Computed values

| Formula | Case | Functional | Remark | Result |
|---|---|---|---|---|
| Pca2₁ Hf0.5Zr0.5O2 with 6.25% Ce on the cation sites | (111) film at 0% biaxial strain, one quasi-random Hf15Zr15Ce2O64 cell | r²SCAN+rVV10 | - | cell volume per cation 34.02 Å³; mean polar off-site displacement of the anion sublattice from fluorite 0.279 Å; mean of the two in-plane normal stresses (positive in tension) 0.3 GPa |
| wurtzite-type AlN with lutetium substituted on 33.3% of the cation sites | (0001) film at -3% biaxial strain, one quasi-random Al32Lu16N48 cell, lowest unconstrained path found for polarization reversal in 48 formula units | r²SCAN+rVV10 | - | volume per cation site at the transition state 24.26 Å³; transition-state c/a ratio 1.691; theoretical energy gap (at the transition state) 3.21 eV |
| antipolar Pbca HfO2 co-doped with 6.25% La and 6.25% Al on the cation sublattice and charge-compensated by 3.12% vacancies on the O sublattice | stress-free, one quasi-random Hf28La2Al2O62 cell | r²SCAN+rVV10 | - | cell volume per cation 33.22 Å³ |
| layered hexagonal (held flat) GaN with compensating vacancies on 4.17% of the cation sites and compensating vacancies on 4.17% of the N sites | stress-free, Ga46N46 cell | r²SCAN+rVV10 | - | cell volume per cation 22.24 Å³; ratio of lattice constants c/a 1.417 |
| Er-substituted GaN in the rocksalt structure (Er cation-site fraction 16.7%) | stress-free, one quasi-random Ga40Er8N48 cell | r²SCAN+rVV10 | - | cell volume per cation 21.36 Å³ |
| vacancy-compensated Lu-doped Pca2₁ ZrO2, Lu on 12.5% of cation sites and vacancies on 3.12% of O sites | stress-free, one quasi-random Zr28Lu4O62 cell, lowest unconstrained path found for polarization reversal in 32 formula units | r²SCAN+rVV10 | - | volume per cation site at the transition state 34.21 Å³; theoretical energy gap (at the transition state) 4.14 eV |
| polar orthorhombic Hf0.5Zr0.5O2 (space group Pca2₁) | clamped to the polar phase's (111) plane at -2% biaxial strain, in its own lowest orientation, one quasi-random Hf16Zr16O64 cell | r²SCAN+rVV10 | - | cell volume per cation 32.73 Å³; mean of the two in-plane normal stresses (positive in tension) -8.7 GPa |
| tetragonal (P42/nmc) HfO2 | clamped to the polar phase's (101) plane at +2% biaxial strain, in its own lowest orientation | r²SCAN+rVV10 | the tetragonal cell is distorted, and is tetragonal only on average | cell volume per cation 33.37 Å³; mean of the two in-plane normal stresses (positive in tension) 1.0 GPa |